{"compound": "Cu2 F2 S1 Se1 Sr2", "space_group": "#99", "method": "r²SCAN", "maximum longitudinal piezoelectric stress coefficient [C/m2]": 0.17, "maximum d_33 over all directions [pC/N]": 1.6, "largest shear piezoelectric strain coefficient [pC/N]": 3.5, "magnitude of the hydrostatic piezoelectric coefficient d_h [pC/N]": 1.5, "largest longitudinal piezoelectric voltage constant [mV m/N]": 15.0, "largest squared electromechanical coupling coefficient for thickness vibration [%]": 0.2}
{"compound": "half-Heusler TaRuSb", "method": "r²SCAN", "maximum longitudinal piezoelectric stress coefficient [C/m2]": 1.33, "maximum d_33 over all directions [pC/N]": 8.4, "largest shear piezoelectric strain coefficient [pC/N]": 14.6, "magnitude of the hydrostatic piezoelectric coefficient d_h [pC/N]": 0.0, "largest longitudinal piezoelectric voltage constant [mV m/N]": 30.1, "largest squared electromechanical coupling coefficient for thickness vibration [%]": 2.2}